First-principles data

Crystal; Space group; Functional; Remark; Result
B2NP; I-42d; r2SCAN meta-GGA; -; hole mass (harmonic mean over directions) 0.817 m_e
potassium thallium indium chloride (KTlIn2Cl4); P2/m; DFT (PBEsol); doubtful; hole mass (harmonic mean over directions) 0.351 m_e
lutetium tantalate; I41/a; GAM; -; hole mass (harmonic mean over directions) 2.086 m_e
CsRbHgGeSe4; I-4; HLE17; -; hole mass (harmonic mean over directions) 1.487 m_e
Ba3AsBr3; Pm-3m; DFT (PBEsol); -; "hole mass (harmonic mean over directions) 0.307 m_e; shear modulus (Hill average) 15.69 GPa; Young's modulus (Hill average) 39.82 GPa; elastic constant C11 70.96 GPa; elastic constant C12 7.64 GPa"
Na2ZnSnSeS3; Cm; TASK; doubtful; hole mass (harmonic mean over directions) 1.439 m_e
MgCd2SSe2; Cmc21; r2SCAN meta-GGA; -; hole mass (harmonic mean over directions) 0.482 m_e
scandium aluminum nitride (ScAl4N5); I-4m2; r2SCAN+rVV10; doubtful; hole mass (harmonic mean over directions) 1.304 m_e
cadmium zinc sulfide (Cd4ZnS5); R3m; r2SCAN meta-GGA; -; hole mass (harmonic mean over directions) 0.389 m_e
Mg8SeSTe6; Pm; SCAN+rVV10; doubtful; hole mass (harmonic mean over directions) 0.593 m_e
SiC3N4; Pm; DFT (PBEsol); -; "hole mass (harmonic mean over directions) 0.696 m_e; shear modulus (Hill average) 197.4 GPa; Young's modulus (Hill average) 473.0 GPa; highest zone-centre vibration of the computed cell 1223 cm⁻¹; energy of mixing from CN and SiN in the Pnnm structure 227.2 meV/atom; Poisson's ratio (Hill average) 0.198"
calcium platinum selenide (Ca2PtSe); P4/mmm; DFT (PBEsol); doubtful; hole mass (harmonic mean over directions) 0.485 m_e
lead bismuth fluoride (PbBiF5); C2/c; TASK; doubtful; hole mass (harmonic mean over directions) 0.655 m_e
cesium calcium manganese bromide (Cs2CaMnBr6); P-3m1; DFT (PBEsol); doubtful; hole mass (harmonic mean over directions) 1.974 m_e
zinc thorium nitride (ZnThN2); Pmmn; revTPSS; -; hole mass (harmonic mean over directions) 1.210 m_e
NaAu3ZrSe4; P-43m; r2SCAN meta-GGA; -; hole mass (harmonic mean over directions) 0.447 m_e
CsHSe; Ama2; MGGAC; -; hole mass (harmonic mean over directions) 1.314 m_e
RbO2Cl; C2/c; GAM; -; hole mass (harmonic mean over directions) 3.945 m_e
Cs2BaCaZnSe4; Cm; DFT (PBEsol); doubtful; hole mass (harmonic mean over directions) 1.174 m_e
NaCd2ScSe3S; Cm; r2SCAN+rVV10; -; hole mass (harmonic mean over directions) 0.929 m_e
Al6P5As; P3m1; MS2; -; hole mass (harmonic mean over directions) 0.432 m_e
scandium indium nitride (Sc4InN5); I4/m; DFT (PBEsol); -; "hole mass (harmonic mean over directions) 0.433 m_e; shear modulus (Hill average) 141.7 GPa; Young's modulus (Hill average) 345.5 GPa; elastic constant C11 379.8 GPa; elastic constant C12 113.3 GPa"
AgCuZnGeSe4; I-4; r2SCAN meta-GGA; -; hole mass (harmonic mean over directions) 0.205 m_e
magnesium gallium selenide; P-42m; DFT-LDA; doubtful; hole mass (harmonic mean over directions) 0.766 m_e